Relaxed structures from a DFT study of atomic N adsorbed on AlN(10-10), with one OH on each top Al and one H on each top N

They can include metastable forms and reference structures, such as a clean host or a free molecule. Learned potentials proposed many of the starting structures, and made any amorphous part.

A slab (Al48H24N49O12, net moment 1 μB), relaxed in r2SCAN+rVV10 with the first 66 atoms held:
133
Lattice="10.556 0 0 -4.6852 8.7729 0 0 0 30" pbc="T T F"
H 3.759 1.331 5
H 6.495 2.793 5.001
H -1.322 4.256 5
H 1.415 5.717 5.001
H 4.154 7.18 5
H -3.665 8.642 5.001
O 1.744 0.235 5.521
O 4.482 1.697 5.521
O 7.219 3.159 5.521
O -0.599 4.622 5.521
O 2.139 6.083 5.521
O 4.877 7.546 5.521
H 8.129 1.276 6.295
H 0.311 2.738 6.295
H 3.049 4.2 6.295
H 5.787 5.662 6.295
H -2.032 7.125 6.295
H 0.706 8.587 6.295
Al 1.382 0.71 7.15
N 8.305 0.917 7.241
Al 4.12 2.172 7.15
N 0.487 2.38 7.241
Al 6.857 3.634 7.15
N 3.225 3.842 7.241
Al -0.961 5.096 7.15
N 5.963 5.304 7.241
Al 1.777 6.558 7.15
N -1.856 6.766 7.241
Al 4.515 8.021 7.15
N 0.882 8.228 7.241
Al 6.636 0.75 8.088
N 3.014 0.944 8.072
Al -1.182 2.212 8.088
N 5.751 2.406 8.072
Al 1.556 3.675 8.088
N 8.489 3.868 8.072
Al 4.293 5.137 8.088
N 0.671 5.33 8.072
Al -3.525 6.599 8.088
N 3.409 6.792 8.072
Al -0.787 8.061 8.088
N -4.409 8.254 8.072
N 6.924 0.212 9.869
Al 2.738 1.462 9.861
N -0.894 1.675 9.868
Al 5.475 2.924 9.861
N 1.844 3.137 9.868
Al -2.343 4.386 9.861
N 4.582 4.599 9.869
Al 0.395 5.848 9.861
N -3.237 6.061 9.869
Al 3.133 7.31 9.861
N -0.499 7.523 9.869
Al -4.685 8.772 9.861
Al 5.278 0.001 10.768
N 1.645 0.212 10.762
Al 8.015 1.463 10.768
N 4.383 1.675 10.762
Al 0.197 2.925 10.768
N 7.121 3.137 10.762
Al 2.935 4.387 10.768
N -0.697 4.599 10.762
Al 5.673 5.849 10.768
N 2.041 6.061 10.762
Al -2.145 7.311 10.768
N 4.778 7.523 10.762
Al 6.835 3.657 12.544
Al -0.977 5.122 12.544
Al 1.767 6.588 12.544
Al 1.37 0.73 12.553
N 8.292 0.941 12.557
Al 4.107 2.192 12.552
N 0.476 2.405 12.557
N 3.215 3.868 12.557
N 5.954 5.336 12.563
N -1.869 6.794 12.565
Al 4.502 8.041 12.552
N 0.861 8.254 12.566
N 8.488 3.859 13.428
N 0.678 5.328 13.428
N 6.143 8.257 13.45
Al 6.645 0.731 13.459
N 3.015 0.949 13.451
Al -1.168 2.186 13.455
N 5.752 2.407 13.453
Al 1.571 3.65 13.457
Al 4.306 5.118 13.46
Al -3.51 6.591 13.481
N 3.409 6.792 13.452
Al -0.791 8.045 13.487
Al 0.004 0.014 15.235
N 6.925 0.218 15.245
Al 2.73 1.465 15.237
Al 5.461 2.942 15.234
N 1.843 3.137 15.249
Al 8.158 4.408 15.174
N 4.579 4.598 15.246
Al 0.404 5.91 15.174
Al 3.123 7.335 15.232
N -0.892 1.682 15.25
N -3.234 6.06 15.271
N -0.514 7.522 15.285
N 1.664 0.183 16.044
N -0.683 4.573 16.022
N 4.402 1.65 16.087
N 7.143 3.117 16.073
N 2.046 6.031 16.065
N 4.789 7.502 16.079
Al 8.027 1.44 16.168
Al 0.229 2.873 16.175
Al 2.944 4.365 16.169
Al 5.675 5.828 16.176
Al 0.606 8.75 16.185
Al -2.117 7.21 16.361
H 1.508 0.436 17.025
H 4.194 1.994 17.032
H 6.944 3.475 17.015
H 1.831 6.398 17.002
H 4.602 7.848 17.027
N -1.064 5.375 17.085
O 8.234 0.899 17.803
O 3.123 3.801 17.8
O 5.825 5.246 17.807
O 0.888 8.177 17.793
O 0.322 2.547 17.866
H -0.822 4.93 17.977
O -2.556 7.389 18.062
H 8.939 1.3 18.322
H 1.13 2.803 18.327
H 3.842 4.194 18.309
H 1.601 8.594 18.29
H 6.383 5.808 18.359
H -1.948 7.096 18.741

A slab (Al48H24N49O12, net moment 1 μB), relaxed in r2SCAN+rVV10 with the first 66 atoms held:
133
Lattice="10.556 0 0 -4.6852 8.7729 0 0 0 30" pbc="T T F"
H 3.759 1.331 5
H 6.495 2.793 5.001
H -1.322 4.256 5
H 1.415 5.717 5.001
H 4.154 7.18 5
H -3.665 8.642 5.001
O 1.744 0.235 5.521
O 4.482 1.697 5.521
O 7.219 3.159 5.521
O -0.599 4.622 5.521
O 2.139 6.083 5.521
O 4.877 7.546 5.521
H 8.129 1.276 6.295
H 0.311 2.738 6.295
H 3.049 4.2 6.295
H 5.787 5.662 6.295
H -2.032 7.125 6.295
H 0.706 8.587 6.295
Al 1.382 0.71 7.15
N 8.305 0.917 7.241
Al 4.12 2.172 7.15
N 0.487 2.38 7.241
Al 6.857 3.634 7.15
N 3.225 3.842 7.241
Al -0.961 5.096 7.15
N 5.963 5.304 7.241
Al 1.777 6.558 7.15
N -1.856 6.766 7.241
Al 4.515 8.021 7.15
N 0.882 8.228 7.241
Al 6.636 0.75 8.088
N 3.014 0.944 8.072
Al -1.182 2.212 8.088
N 5.751 2.406 8.072
Al 1.556 3.675 8.088
N 8.489 3.868 8.072
Al 4.293 5.137 8.088
N 0.671 5.33 8.072
Al -3.525 6.599 8.088
N 3.409 6.792 8.072
Al -0.787 8.061 8.088
N -4.409 8.254 8.072
N 6.924 0.212 9.869
Al 2.738 1.462 9.861
N -0.894 1.675 9.868
Al 5.475 2.924 9.861
N 1.844 3.137 9.868
Al -2.343 4.386 9.861
N 4.582 4.599 9.869
Al 0.395 5.848 9.861
N -3.237 6.061 9.869
Al 3.133 7.31 9.861
N -0.499 7.523 9.869
Al -4.685 8.772 9.861
Al 5.278 0.001 10.768
N 1.645 0.212 10.762
Al 8.015 1.463 10.768
N 4.383 1.675 10.762
Al 0.197 2.925 10.768
N 7.121 3.137 10.762
Al 2.935 4.387 10.768
N -0.697 4.599 10.762
Al 5.673 5.849 10.768
N 2.041 6.061 10.762
Al -2.145 7.311 10.768
N 4.778 7.523 10.762
N 8.296 0.934 12.546
N 0.481 2.406 12.548
Al 6.838 3.653 12.548
Al 1.378 0.736 12.554
Al 4.105 2.196 12.555
N 3.209 3.87 12.558
Al -0.975 5.12 12.553
N 5.947 5.325 12.551
Al 1.761 6.584 12.556
N -1.859 6.8 12.562
Al 4.5 8.033 12.555
N 0.861 8.257 12.569
Al 6.651 0.736 13.449
Al -1.159 2.17 13.438
N 8.498 3.84 13.429
Al -3.519 6.592 13.406
N 3.018 0.947 13.462
N 5.752 2.412 13.462
Al 1.558 3.67 13.451
Al 4.305 5.109 13.486
N 0.657 5.348 13.467
N 3.411 6.783 13.451
Al -0.78 8.046 13.507
N -4.4 8.254 13.459
N 7.154 5.861 15.111
Al 0.007 0.004 15.25
N 6.962 0.217 15.215
Al 2.728 1.519 15.229
N -0.889 1.668 15.225
Al 5.448 2.952 15.247
N 1.808 3.145 15.22
Al 8.215 4.308 15.204
Al 3.125 7.316 15.229
N 4.513 4.568 15.277
Al 0.362 5.889 15.257
N -0.486 7.563 15.325
N 1.653 0.277 16.122
N 4.401 1.644 16.093
N 7.13 3.077 16.101
N -0.71 4.577 16.078
N 2.038 6.043 16.092
N 4.787 7.487 16.085
Al 5.375 0.019 16.19
Al 8.053 1.419 16.156
Al 0.197 2.896 16.152
Al 2.881 4.346 16.19
Al 5.561 5.763 16.336
N -3.17 6.292 16.439
Al -1.895 7.616 16.607
H 1.384 0.706 17.021
H 4.192 1.99 17.037
H -0.891 4.856 17.046
H 1.87 6.407 17.038
H 4.58 7.87 17.017
H 6.964 3.384 17.064
O 8.325 0.899 17.791
O 0.336 2.35 17.792
O 2.891 3.672 17.791
O 1.155 8.362 17.807
O 5.252 5.063 17.916
O -1.381 7.605 18.224
H 1.963 8.757 18.167
H 9.071 1.306 18.252
H 1.084 2.729 18.275
H 3.6 4.06 18.324
H -0.489 7.869 18.49
H 5.743 5.432 18.653

A slab (Al48H24N49O12, net moment 1 μB), relaxed in r2SCAN+rVV10 with the first 66 atoms held:
133
Lattice="10.556 0 0 -4.6852 8.7729 0 0 0 30" pbc="T T F"
H 3.759 1.331 5
H 6.495 2.793 5.001
H -1.322 4.256 5
H 1.415 5.717 5.001
H 4.154 7.18 5
H -3.665 8.642 5.001
O 1.744 0.235 5.521
O 4.482 1.697 5.521
O 7.219 3.159 5.521
O -0.599 4.622 5.521
O 2.139 6.083 5.521
O 4.877 7.546 5.521
H 8.129 1.276 6.295
H 0.311 2.738 6.295
H 3.049 4.2 6.295
H 5.787 5.662 6.295
H -2.032 7.125 6.295
H 0.706 8.587 6.295
Al 1.382 0.71 7.15
N 8.305 0.917 7.241
Al 4.12 2.172 7.15
N 0.487 2.38 7.241
Al 6.857 3.634 7.15
N 3.225 3.842 7.241
Al -0.961 5.096 7.15
N 5.963 5.304 7.241
Al 1.777 6.558 7.15
N -1.856 6.766 7.241
Al 4.515 8.021 7.15
N 0.882 8.228 7.241
Al 6.636 0.75 8.088
N 3.014 0.944 8.072
Al -1.182 2.212 8.088
N 5.751 2.406 8.072
Al 1.556 3.675 8.088
N 8.489 3.868 8.072
Al 4.293 5.137 8.088
N 0.671 5.33 8.072
Al -3.525 6.599 8.088
N 3.409 6.792 8.072
Al -0.787 8.061 8.088
N -4.409 8.254 8.072
N 6.924 0.212 9.869
Al 2.738 1.462 9.861
N -0.894 1.675 9.868
Al 5.475 2.924 9.861
N 1.844 3.137 9.868
Al -2.343 4.386 9.861
N 4.582 4.599 9.869
Al 0.395 5.848 9.861
N -3.237 6.061 9.869
Al 3.133 7.31 9.861
N -0.499 7.523 9.869
Al -4.685 8.772 9.861
Al 5.278 0.001 10.768
N 1.645 0.212 10.762
Al 8.015 1.463 10.768
N 4.383 1.675 10.762
Al 0.197 2.925 10.768
N 7.121 3.137 10.762
Al 2.935 4.387 10.768
N -0.697 4.599 10.762
Al 5.673 5.849 10.768
N 2.041 6.061 10.762
Al -2.145 7.311 10.768
N 4.778 7.523 10.762
Al 1.369 0.73 12.551
N 8.29 0.944 12.555
Al 4.108 2.193 12.551
N 0.474 2.406 12.558
Al 6.844 3.657 12.553
N 3.214 3.868 12.557
Al -0.975 5.12 12.554
N 5.951 5.329 12.558
Al 1.765 6.582 12.551
N -1.868 6.792 12.559
Al 4.498 8.041 12.55
N 0.868 8.254 12.56
N 3.018 0.94 13.445
N 0.673 5.332 13.448
N 6.145 8.25 13.443
Al 6.646 0.73 13.46
Al 9.38 2.195 13.452
N 5.754 2.406 13.453
Al 1.568 3.659 13.455
N -2.065 3.872 13.463
Al 4.305 5.118 13.46
Al -3.513 6.578 13.459
N 3.409 6.792 13.454
Al -0.776 8.037 13.467
Al 10.535 0.016 15.216
N 6.92 0.211 15.246
Al 2.734 1.485 15.218
N 9.648 1.669 15.231
Al 5.461 2.941 15.234
N 1.851 3.139 15.241
Al 8.181 4.404 15.243
N 4.583 4.599 15.246
Al 0.401 5.87 15.229
Al 3.119 7.329 15.238
N -3.237 6.063 15.251
N -0.506 7.511 15.265
N 1.645 0.209 16.038
N 4.396 1.645 16.073
Al 0.229 2.852 16.142
N 7.13 3.108 16.094
N -0.678 4.561 16.077
N 2.059 6.032 16.081
N 4.792 7.498 16.077
Al 8.021 1.434 16.171
Al 2.948 4.363 16.176
Al 5.679 5.827 16.173
Al -2.158 7.314 16.177
Al 0.601 8.748 16.181
H 1.46 0.523 16.998
H 4.188 1.993 17.017
H 6.912 3.45 17.038
H 1.825 6.348 17.03
H 4.595 7.851 17.022
N -0.49 4.933 17.443
O 8.239 0.877 17.797
O 0.365 2.254 17.765
O 3.163 3.771 17.788
O 5.889 5.263 17.8
O 0.815 8.218 17.81
O -2.155 6.944 17.868
H -1.325 4.64 17.964
H 8.986 1.252 18.279
H 0.983 2.713 18.344
H 3.851 4.181 18.324
H 6.55 5.736 18.32
H 1.532 8.607 18.322
H -1.353 7.142 18.363
